Calculated properties

According to a mean-field microkinetic model on optB88-vdW//rev-vdW-DF2 (worse than guessing on published processes), thermal ALD of Ni2Si on Ni-terminated δ-Ni2Si(100) (axes b < a < c) from Ni(Me-amd)2, then SiHCl3, then H2 (doses: 10 Pa for 2 s then 100 Pa for 10 s then 100 Pa for 10 s, with 5 s purges, Me-amd: N,N'-dimethylacetamidinate) (remark: this model missed its lab check; growth from the precursor alone may be false; the precursor already loosens a ligand as it lands; the model has no sink for the precursor's carbon, so any that stays limits growth; unlimited, CVD-like growth from an endless supply of gas, off the film's composition) has a net Ni deposition per ALD cycle at 100 °C of 500 atoms/nm² and a net Si deposition per ALD cycle at 100 °C of 0.030 atoms/nm².
According to DFT-r2SCAN, the (P<sub>Si</sub> + Si<sub>Hf</sub>) complex in hafnon (HfSiO<sub>4</sub>) (charge -1, atom: P with 4 O at 1.50 to 1.56 Å, part of the defect) has a QTAIM atomic charge of P in the ground state of 3.74 e.
According to G0W0@ωB97X-D3(BJ)//ωB97X-D3(BJ), gaseous ICl3 (name: iodine trichloride) has an ionisation energy of occupied level 7, counted from the highest, degenerate levels grouped of 14.4 eV and an ionisation energy of occupied level 8, counted from the highest, degenerate levels grouped of 15.5 eV.
At the spin-polarized r²SCAN+rVV10 on geometries relaxed without spin level, a RuAl/Hf<sub>0.5</sub>Zr<sub>0.5</sub>O<sub>2</sub>/RuAl capacitor (polar Pca2_1 (001) film, (110) electrodes, short-circuited) (8 cation planes thick, ordered alloy, CsCl-type RuAl strained to fit the film, abrupt single-domain model, polarization counted from cubic fluorite, with 1/2 O removed and 1/2 N added for each outermost cation at its top interface, polarized away from the top interface) (remark: the same calculation in HSE06 missed its lab check) shows a φ<sub>Bn</sub> at the interface where P points from the electrode into the film of 1.64 eV, a conduction-band offset from the electrode Fermi level (P toward the interface) of 1.65 eV, a p-type Schottky barrier with polarisation pointing away from the interface of 2.97 eV and an E<sub>F</sub> − E<sub>V</sub> at the interface that the polarisation points towards of 2.96 eV.
According to DFT-r2SCAN, an additional N atom in a-Ta<sub>75</sub>Si<sub>25</sub> (in one cell, at the highest saddle of the easiest endless path, with nearby atoms Ta 1.96, Ta 1.97, Ta 2.05, Ta 2.08 Å away) (remark: a learned potential made the glass; no mode is imaginary here, as the unstable one also moves the host) has a lowest of the three local vibrational mode (LVM) frequencies of N in the frozen host of 273 cm⁻¹, an intermediate of the three vibrational eigenfrequencies of the N atom in a static host of 465 cm⁻¹ and a N vib. freq. (highest of 3, fixed host) of 749 cm⁻¹.
According to r²SCAN-D4/SMD//B3LYP-D4, the aqueous-phase hydrolysis of the Ga-As linkage by water in the Ga(OH)<sub>2</sub>(H<sub>2</sub>O)-AsH<sub>2</sub> cluster representing GaAs (with 1 more explicit water, in pure H2O, by hydrolysis) (remark: this method missed its lab check; includes the metal's uptake of water; the metal may hold too few waters) has a ΔG‡_TS2 vs. infinitely separated reactants, Ga-O formation with Ga-As scission, 25 °C of 40.1 kJ/mol.
At the LAK on r²SCAN geometries level, a Ga atom (bonded to 4 O; 3.01 Å from the defect) at an O vacancy holding one H (charge +1; as H on metal; the missing O was bonded to 2 Ga and 1 Zn; nearest metals Ga at 1.6 Å, Zn at 2.6 Å, Ga at 2.7 Å, Ga at 2.9 Å and Ga at 3.1 Å) in amorphous oxide with a metal composition of In:Ga:Zn = 1:2:1 (remark: such values missed their lab check; a learned potential made the glass) shows a quadrupole interaction constant C_Q of the ⁷¹Ga nucleus of 11.2 MHz.
According to DFT-r2SCAN, an O atom (bonded to 2 In and 2 Ga; 3.96 Å from the defect) at interstitial H (charge -1; as a hydroxyl; nearest metals Ga at 2.3 Å, Zn at 2.4 Å, Zn at 2.7 Å, In at 2.8 Å and Ga at 2.8 Å) in amorphous oxide with a metal composition of In:Ga:Zn = 1:3:2 (remark: not checked against measurements; a learned potential made the glass; metals trap two of the electrons, and in HSE06 such forms are almost never as stable as charge +1; includes a lasting rearrangement of the glass; without the cell's charged background, about 0.2 eV higher per unit of positive charge; with the core hole its sign may differ) has an initial-state O 1s binding energy relative to the average for oxygen in the defect-free film of 0.28 eV and a change in the atom's initial-state O 1s binding energy on introducing the defect of 0.06 eV.
According to r²SCAN+rVV10, the reaction Si-N + H2 → Si-H + H-N of one molecule with one Si-N bond in hydrogenated a-SiCN containing 21 atom % H (Si<sub>46</sub>N<sub>32</sub>C<sub>26</sub>H<sub>28</sub> supercell) (cleavage of one typical 1.74 Å bond between the attacked Si (bonded to 2 N, 2 C) and N (bonded to 3 Si, at 90° and 129° to the cleaved bond)) (remark: the glass is a bond-switching model; other bonds change too; this glass's gap and easiest reactions may be those of defects; the attacked bond doesn't fully break) has a ZPE correction to the reaction energy (from the gas-phase molecule and pristine glass) of 0.30 eV.
At the HSE06-D3(BJ)//r²SCAN+rVV10 level, the etch step (*Ge)2GeCl2 + Cl(g) → (*Ge)GeCl3 + *Ge• (Cl• breaking the Ge-Ge back bond; once the site has reacted with 1 HCl) on Ge(111) capped by a monolayer of H, one on each topmost Ge (cell area 1.25 nm²) (remark: not checked against measurements; its electronic state is in doubt; without the halogen atom's spin-orbit coupling) shows a product energy with respect to the separated reactants of -1.54 eV.
At the LAK ΔSCF on r²SCAN geometries level, an O atom (neighbours Zn at 1.98 Å (which has 5 O), Zn at 1.99 Å (5 O), In at 2.09 Å (6 O), In at 2.40 Å (5 O); 2.6 Å from the defect) at an O vacancy holding one H (charge -1; as H on metal; the missing O was bonded to 1 In and 2 Ga; nearest metals Ga at 1.7 Å, Ga at 1.8 Å, In at 2.4 Å, Zn at 2.8 Å and Zn at 3.2 Å) in amorphous InGaZnO4 (remark: not checked against measurements; a learned potential made the glass; metals trap two of the electrons, and in HSE06 such forms are almost never as stable as charge +1; without the cell's charged background, about 0.2 eV higher per unit of positive charge) shows an O 1s core-level binding energy shift relative to the O average in the defect-free film of -0.55 eV.
According to transition-state theory on rev-vdW-DF2//r²SCAN+rVV10, the etch step (*N)2(*NH)SiF + HF(g) + H2O(g) → (*N)2SiF2···*NH2 + H2O(g) (HF adding across the Si-N back bond (to *NH), with H2O as the proton's relay; biaxially strained by -4%) on (0001) surface of β-Si<sub>3</sub>N<sub>4</sub> terminated by NH<sub>2</sub> (6.0 nm⁻²) and NH (6.0 nm⁻²) (in-plane cell area of 1.38 nm²) (remark: r2SCAN+rVV10 missed its lab check on barriers; other bonds change too; the products lie above the transition state) has a log₁₀[k(25 °C)/s⁻¹] for reaction from the adsorbed complex of -12.6, a log₁₀[k(250 °C)/s⁻¹] for reaction from the adsorbed complex of -1.9 and a log₁₀[k(600 °C)/s⁻¹] for reaction from the adsorbed complex of 3.7.
According to DFT-r2SCAN, tetragonal (P42/nmc) ZrO2 with Si on 3.12% of the cation sites and Ti on 3.12% of the cation sites (stress-free, one quasi-random Zr30SiTiO64 cell) (remark: not checked against measurements) has a shortest axis of the pseudocubic unit cell of 5.078 Å, a b<sub>pc</sub> (a<sub>pc</sub> ≤ b<sub>pc</sub> ≤ c<sub>pc</sub>) of 5.082 Å and a long-axis lattice parameter of the pseudocubic cell of 5.235 Å.
According to HSE06+D3(BJ)//r²SCAN+rVV10, an isolated V atom on F–Si(111) with one F bonded to every outermost Si atom (remark: the same calculation in r2SCAN+rVV10 missed its lab check on metal adatoms; the program warned about an electronic state; an idealized termination) has an atomic adsorption energy with respect to the isolated atom (negative means binding) of -2.090 eV.
At the HSE06 on HSE06+D3(BJ) geometries level, an O atom (bonded to 2 Al at 1.68 to 1.72 Å with an angle of 116°; 0.0 Å from the defect's centre; 1.5 Å into the amorphous Al2O3 from the interface) at an O dangling bond (backed by two Al) (charge -1; 1.5 Å into the amorphous Al2O3 from the interface) in a stack of single-layer WSe<sub>2</sub> with an amorphous Al<sub>2</sub>O<sub>3</sub> overlayer (remark: one small model of the interface) shows a ground-state intrinsic atomic orbital charge q<sub>IAO</sub> of O of -0.96 e.
At the LAK with a full core hole on r²SCAN geometries level, an O atom (neighbours Ga at 1.83 Å (which has 4 O), Ga at 1.84 Å (4 O), Zn at 2.00 Å (4 O)) in amorphous gallium zinc oxide with an atomic Ga:Zn ratio of 5:1 (undefected host, quenched structure no. 5, broadening width 1 eV, energies corrected to reproduce the experimental peak in ZnO) (remark: not checked against measurements; a learned potential made the glass) shows an O K-edge XAS peak cross-section (1st of 2 peaks) of 1.16 Mb and an O K-edge absorption cross section at the 2nd of 2 peaks of 0.99 Mb.
At the PBEsol on r²SCAN geometries level, the O primary knock-on atom (PKA) in Si<sub>2</sub>N<sub>2</sub>O (sinoite structure, axes c < b < a, PKA bonded to 2 Si, 200-atom supercell, 0 K, recoil about 3° off the line of one of its bonds, towards that neighbour, 3° from the nearest bond direction, 84° from the c axis, impact parameter 0.1 Å to the Si atom 1.6 Å ahead, single trajectory at 51.4 eV PKA energy) (remark: not checked against measurements; the pseudopotentials are a few % off in the closest collision) shows a maximum potential energy along the trajectory relative to the perfect crystal of 37.21 eV.
According to DFT-PBEsol, randomly distributed substitutional Mg on Al sites in intermetallic Al<sub>3</sub>Sc (Pm-3m, no. 221) (2.9 defects per 100 lattice sites, i.e. 4% of the Al sublattice) has a closest Mg···Mg contact of 2.91 Å, a closest Mg···Sc contact of 2.91 Å, a closest Mg···Al contact of 2.87 Å, a closest Sc···Sc contact of 3.99 Å, a closest Sc···Al contact of 2.83 Å and a closest Al···Al contact of 2.84 Å.
At the DFT-r2SCAN level, SiO<sub>2</sub>/Si(001) interface with a nearby oxygen vacancy (0.0 Å into the Si from interface 1, total charge 0, reaction: among the atoms of Si-Si + HCl, a step that breaks Si-Si and Cl-H and forms Si-H, Si-H and Si-Cl) (remark: one path at one site in one model; a more direct path may be much lower; only H's modes are counted; not checked against measurements) shows a ZPE correction to the forward barrier (H) of -0.081 eV, a zero-point energy correction to the forward activation energy, with deuterium of -0.058 eV, a zero-point correction to the reverse barrier with hydrogen of -0.080 eV, a ZPE(transition state) − ZPE(final state) for deuterium of -0.057 eV, a zero-point energy correction to the reaction energy, with hydrogen of -0.001 eV and a ΔE<sub>ZPE</sub> (reaction, D) of -0.001 eV.
At the RPBE//rev-vdW-DF2 level, NbBr<sub>5</sub>* → NbBr<sub>4</sub>* + Br* on Si-terminated NbSi<sub>2</sub>(10-12) with 6.5 Br nm⁻² preadsorbed (A = 1.53 nm²) (remark: the surface itself rearranges; the barrier may be far too high, as the top wasn't joined to the reactant; any barrier to entering the layer is left out; no saddle, as the path falls straight to the products) shows a barrier along the proposed path, relative to the gas-phase reactant of 1.13 eV.
According to RPBE//rev-vdW-DF2, the reaction Hf(NH2)Cp2* + H* → Hf(NH2)(Cp)* + CpH* on Hf/N-terminated HfN(100) (remark: the saddle is only one stage's, and another may be higher; a lower path, on which other bonds change too, may exist; the barrier may be far too high, as the path may not begin at the reactant's lowest pose; DFT didn't follow the whole path) has a reaction barrier referenced to the separately adsorbed reactants of 2.01 eV.
According to DFT-PBEsol, the band of the bend of OH bonded to two Hf and Mo (the higher in wavenumber of 2 such; one mode per cell) at the reacting site after the step N-H* + MoO2Cl2 → N-MoO2Cl* + HCl on aminated m-HfO<sub>2</sub>(001) (bridging NH<sub>2</sub>: 3.8 nm⁻², bridging OH: 3.8 nm⁻²) (simulation cell of 1.1 nm²) (remark: not checked against measurements; the product may have lower forms) has an out-of-plane IR intensity per cell of 0.0 km/mol.
At the LC-ωPBE-D3(BJ)/SMD//B3LYP-D4 level, Si–C bond scission in Si(OH)<sub>2</sub>F–CH<sub>3</sub> (low-k SiCOH cluster model) by HF together with H<sub>3</sub>O⁺ in water (associative route in 1 M pre-associated etchant with 3 extra explicit solvent waters, an alternative to the lowest-lying route located) (remark: this method missed its lab check) shows a ΔG‡(25 °C, largest rise from reactants or any earlier minimum) of 157.2 kJ/mol.
According to r²SCAN on HSE06 geometries, interstitial vanadium in zinc-blende SiGe (F-43m, no. 216) (an ordered alloy, charge +2, spin 3/2, about Td symmetry, nucleus: V with 4 Si at 2.51 Å and 6 Ge at 2.81 to 2.82 Å, part of the defect and with the most spin) (remark: not checked against measurements) has a C<sub>Q</sub>(⁵¹V) of 0.00 MHz.